Calculated properties

optB88-vdW//rev-vdW-DF2 predicts that (CH₃)₂NNH₂ coadsorbed with EtCp on Ru(0001) (EtCp preadsorbed at 1.9 nm⁻²) (1.59 nm² of surface per periodic cell) (remark: the same calculation in rev-vdW-DF2 missed its lab check on clean surfaces) has a binding energy to the surface (negative if bound) of -1.23 eV. r²SCAN+rVV10//rev-vdW-DF2 predicts that MoCl5 adsorbed on Si-terminated hexagonal MoSi2(10-11) (remark: the same calculation in rev-vdW-DF2 missed its lab check; the surface itself rearranges) has a binding energy to the surface (negative if bound) of -3.48 eV and an E_form (ref. Mo(s), HCl(g), H₂(g)) of -4.25 eV. ωB97M-V//r²SCAN+rVV10 predicts that CO2 adsorbed on fluorinated monoclinic ZrO2(-111), with 18.0 F per nm² (coverage 0.75 per nm², intact) (remark: not checked against measurements; the surface is metastable, as it has a lower form) has a ΔE_ads (negative means binding) of -0.40 eV. vdW-DF2 predicts that the HCl adsorption complex on clean Au(111) (associative (non-dissociative) adsorption at 0.86 nm⁻²) (remark: the same calculation in r2SCAN+rVV10 missed its lab check; the real surface's reconstruction is left out) has a ΔE_ads (negative means binding) of -0.18 eV.